Formula  lab value  Theory  Polycrystalline longitudinal elastic wave velocity vl [km/s]  Polycrystalline transverse sound velocity [km/s]  Elastic Debye temperature θD [K]
half-Heusler SnPtU  Debye temperature 185 K (MgAgAs type)  MACE-MPA-0 (machine-learned potential)  3.525  1.770  202.6